DFT results

formula, case, functional, remark, result
low quartz (silica), "C incorporated on the Si sublattice complexed with an O vacancy, charge -1, spin 1/2, about C1 symmetry, nucleus: O with 2 Si at 1.60 to 1.62 Å, 2.81 Å from the atom with the most spin", hybrid DFT (HSE06), -, ¹⁷O hyperfine coupling (A_xx + A_yy + A_zz)/3 -10.9 MHz; anisotropic ¹⁷O hyperfine coupling constant b (A∥ = a + 2b) -3.11 MHz; C_Q(¹⁷O) -5.03 MHz; asymmetry parameter η 0.34; spin density integrated over the atom's Voronoi cell 0.020 electrons; l = 0 projected spin population in the atom's PAW sphere 0.001 electrons
monoclinic hafnium oxide, "In incorporated on the Hf sublattice complexed with an O vacancy, charge 0, spin 1/2, on the O site with 3 Hf at a mean 2.08 Å, about C1 symmetry, nucleus: O with 3 Hf at 2.10 to 2.21 Å and 1 In at 2.29 Å, 2.29 Å from the atom with the most spin", DD-PBE0 on HSE06 geometries, this charge is never the stable one, ¹⁷O hyperfine coupling (A_xx + A_yy + A_zz)/3 -22.1 MHz; anisotropic ¹⁷O hyperfine coupling constant b (A∥ = a + 2b) -3.29 MHz; C_Q(¹⁷O) -1.46 MHz; spin density integrated over the atom's Voronoi cell 0.029 electrons